Calculated properties

[harmonic transition-state theory on rev-vdW-DF2] the reaction BH* → B* + H* on Mo(110) precovered with 8.0 O per nm², 1.12 nm² cell (remark: this method missed its lab check on clean surfaces' barriers; the barrier may be too high, as the path starts above the reactants' lowest state): log10 of the forward rate constant in s⁻¹ at 200 °C = 7.9, log10 of the forward rate constant in s⁻¹ at 300 °C = 8.8, log10 of the forward rate constant in s⁻¹ at 400 °C = 9.4, log10 of the site-normalized backward rate constant in s⁻¹ at unit coverages, 300 °C = 9.5